- Re2AgB3 (space group P-3m1): r2SCAN+rVV10 volumetric mass density 12.99 g/cm^3, ΔE vs. competing phases 190 meV/atom, cohesive energy 6.51 eV per atom, total density of states (TDOS) at E<sub>F</sub> 0.38 per eV per atom
- CaSnN2 (space group Fd-3m), temperature: 600, bands: hse06, carriers: holes, doping: 19: AMSET without the carriers' screening of phonons (r2SCAN's bands fitted to HSE06's, with spin-orbit coupling) AMSET-predicted Seebeck coefficient α at n<sub>h</sub> = 10¹⁹ cm⁻³ and T = 600 K 556 uV/K, peak thermoelectric power factor (PF) for holes calculated with AMSET at 600 K 22.0 μW/(cm K²), p-type PF_max (AMSET, best axis, 600 K) 22.0 μW/(cm K²), p-type power factor anisotropy at 600 K (AMSET, best-axis peak over worst-axis value at the same doping) 1.0, dimensionless figure of merit at 600 K, optimized over hole concentration, for an assumed phonon thermal conductivity 1.00
- layered perovskite Sr<sub>2</sub>MoO<sub>4</sub> (space group I4/mmm): r2SCAN, from the optical spectrum free-carrier plasma energy 2.39 eV
- BiSb<sub>2</sub>As (space group R3m): r2SCAN+rVV10 volumetric mass density 7.42 g/cm^3, ΔE vs. competing phases 57 meV/atom, cohesive energy 2.77 eV per atom, total density of states (TDOS) at E<sub>F</sub> 0.10 per eV per atom